crystal & symmetry & case & method & result \\
\hline
Co3SiAl2 & P4/mmm & - & hybrid DFT (HSE06) & density of states within about 0.2 eV of the Fermi level 0.236 states/eV per atom; spin polarisation near the Fermi level 18.62 %; largest spin moment on one atom 0.852 μB \\
SrAg3Ga & I4mm & - & PET-OMat-S (machine-learned potential) & lowest optical phonon at the zone centre (negative if imaginary) 19.72 cm⁻¹ \\
γ′-TiCo3 & - & +2.4% equibiaxial strain in (110), other strain components zero & DFT (PBEsol) & net moment 0.67 μB per atom \\
KNaAg2C4N4 & P2/m & at 4 GPa & DFT (r2SCAN) & lowest optical phonon at the zone centre (negative if imaginary) 29.79 cm⁻¹ \\
NbCo2Cu & Fm-3m & -0.75% isotropic strain within the (001) plane & PET-OMAD-S (machine-learned potential) & lowest optical phonon at the zone centre (negative if imaginary) 192.3 cm⁻¹ \\
CaLaNi2Si4 & Amm2 & at 6 GPa & DFT (r2SCAN) & lowest optical phonon at the zone centre (negative if imaginary) 123.8 cm⁻¹ \\
GaAlTeS & P3m1 & - & DFT-LDA & computed band gap 0.78 eV \\
CaZn2H3O3F3 & Cm & - & HSE06+BSE & binding energy of the lowest direct exciton 0.927 eV; energy of the lowest bright exciton 4.679 eV; refractive index at 589 nm with excitons 1.642 \\